1. WFe$_{2}$Ba$_{3}$O$_{9}$ in P-3m1: r²SCAN+U average self-force constant of Ba 123 N/m, average self-force constant of Fe 212 N/m, average self-force constant of W 587 N/m, average self-force constant of O 174 N/m
2. Ir$_{2}$Ni in Immm: r2SCAN average self-force constant of Ni 143 N/m, average self-force constant of Ir 258 N/m
3. Cs5Br4Cl in Immm: r²SCAN+rVV10 average self-force constant of Cs 27 N/m, average self-force constant of Br 26 N/m, average self-force constant of Cl 22 N/m
4. VPb$_{2}$O$_{2}$F$_{5}$ in P-1: r2SCAN average self-force constant of Pb 93 N/m, average self-force constant of V 666 N/m, average self-force constant of O 249 N/m, average self-force constant of F 90 N/m
5. FeCuAg$_{2}$O$_{4}$ in P2/m: r²SCAN+U average self-force constant of Ag 144 N/m, average self-force constant of Cu 269 N/m, average self-force constant of Fe 225 N/m, average self-force constant of O 191 N/m
6. C6H4Cl2CuN2S in P21/m: r²SCAN+rVV10 average self-force constant of Cu 141 N/m, average self-force constant of C 784 N/m, average self-force constant of N 499 N/m, average self-force constant of H 231 N/m, average self-force constant of S 395 N/m, average self-force constant of Cl 67 N/m
7. osmium ditelluride in Pnnm: r2SCAN average self-force constant of Os 274 N/m, average self-force constant of Te 210 N/m
8. rubidium tetrathiotungstate in Pnma: r²SCAN+rVV10 average self-force constant of Rb 27 N/m, average self-force constant of W 569 N/m, average self-force constant of S 151 N/m
9. SnAg$_{2}$SrSe$_{4}$ in I222: r²SCAN+rVV10 average self-force constant of Ag 56 N/m, average self-force constant of Sr 36 N/m, average self-force constant of Sn 200 N/m, average self-force constant of Se 99 N/m
10. CrNaSe$_{2}$ in R-3m: r2SCAN average self-force constant of Na 33 N/m, average self-force constant of Cr 156 N/m, average self-force constant of Se 111 N/m
11. NiCuAgF$_{6}$ in P-31c: r²SCAN+U average self-force constant of Ag 87 N/m, average self-force constant of Cu 335 N/m, average self-force constant of Ni 227 N/m, average self-force constant of F 106 N/m
12. potassium biselenite in P-1: r2SCAN average self-force constant of K 36 N/m, average self-force constant of H 218 N/m, average self-force constant of Se 579 N/m, average self-force constant of O 267 N/m
13. SnIn$_{2}$MnO$_{6}$ in R3: r²SCAN+U average self-force constant of Mn 135 N/m, average self-force constant of In 259 N/m, average self-force constant of Sn 409 N/m, average self-force constant of O 190 N/m
14. nickel in Fm-3m: r2SCAN average self-force constant of Ni 162 N/m
15. orthorhombic perovskite TmLaO$_{3}$: r2SCAN average self-force constant of La 183 N/m, average self-force constant of Tm 268 N/m, average self-force constant of O 146 N/m
16. Sn2OF2 in C2/m: r²SCAN+rVV10 average self-force constant of Sn 173 N/m, average self-force constant of O 189 N/m, average self-force constant of F 59 N/m
17. Ba$_{3}$GeS$_{5}$ in Pnma: r²SCAN+rVV10 average self-force constant of Ba 65 N/m, average self-force constant of Ge 294 N/m, average self-force constant of S 106 N/m
18. GaHg$_{2}$CuSe$_{4}$ in I-42m: r²SCAN+rVV10 average self-force constant of Cu 61 N/m, average self-force constant of Hg 71 N/m, average self-force constant of Ga 139 N/m, average self-force constant of Se 126 N/m
19. SnTi$_{2}$ in P6$_{3}$/mmc: r2SCAN average self-force constant of Ti 129 N/m, average self-force constant of Sn 169 N/m
20. monoclinic zirconium(IV) molybdate in C2/c: r2SCAN average self-force constant of Zr 305 N/m, average self-force constant of Mo 826 N/m, average self-force constant of O 264 N/m
21. Bi7O5F11 in C2: r2SCAN average self-force constant of Bi 204 N/m, average self-force constant of O 179 N/m, average self-force constant of F 63 N/m
22. In$_{7}$CsS$_{9}$ in Pmmn: r²SCAN+rVV10 average self-force constant of Cs 24 N/m, average self-force constant of In 137 N/m, average self-force constant of S 116 N/m
23. Hf$_{7}$Sr$_{2}$O$_{16}$ in R-3: r2SCAN average self-force constant of Sr 132 N/m, average self-force constant of Hf 366 N/m, average self-force constant of O 215 N/m
24. La$_{3}$ONS$_{2}$ in C2/m: r2SCAN average self-force constant of La 167 N/m, average self-force constant of O 116 N/m, average self-force constant of N 150 N/m, average self-force constant of S 80 N/m
25. Fe$_{5}$K$_{7}$S$_{10}$ in C2/c: r²SCAN+rVV10 average self-force constant of K 34 N/m, average self-force constant of Fe 170 N/m, average self-force constant of S 111 N/m
26. PtCuO$_{2}$ in Pmna: r2SCAN average self-force constant of Cu 204 N/m, average self-force constant of Pt 419 N/m, average self-force constant of O 263 N/m
27. Sr5P8 in C2/m: r²SCAN+rVV10 average self-force constant of Sr 80 N/m, average self-force constant of P 149 N/m
28. Hf3N4 in C2/m: r2SCAN average self-force constant of Hf 309 N/m, average self-force constant of N 238 N/m
29. K$_{4}$P$_{2}$O$_{6}$·4H$_{2}$O in Cc: r2SCAN average self-force constant of K 39 N/m, average self-force constant of H 248 N/m, average self-force constant of P 902 N/m, average self-force constant of O 384 N/m
30. AgAuGa2Te4 in I-4: r²SCAN+rVV10 average self-force constant of Ag 57 N/m, average self-force constant of Au 50 N/m, average self-force constant of Ga 121 N/m, average self-force constant of Te 124 N/m
31. SnNi$_{2}$Sc$_{2}$ in P4/mbm: r2SCAN average self-force constant of Sc 102 N/m, average self-force constant of Ni 76 N/m, average self-force constant of Sn 105 N/m
32. W$_{2}$FeYO$_{8}$ in P-1: r²SCAN+U average self-force constant of Y 229 N/m, average self-force constant of Fe 125 N/m, average self-force constant of W 656 N/m, average self-force constant of O 237 N/m